Simulation summary

Formula	Space group	Case	Functional	Result
trigonal Sc6RuTe2	No. 157	Se substituting for Te (Se_Te), 1 in 6	GGA-PBEsol	energy of substitution -0.46 eV
rhombohedral In4GaAlN6	No. 146	-	r²SCAN	theoretical largest energy gap near the Fermi level 0.769 eV; theoretical HOMO-LUMO gap 0.769 eV
monoclinic Mg3Lu2ScN3O3	No. 12	-	SevenNet-l3i5 (machine-learned potential)	V/N 11.6 A^3/atom
orthorhombic Sn3Ge3Si	No. 44	-	N12	density of states within about 0.4 eV of the Fermi energy 0.081 states/eV per atom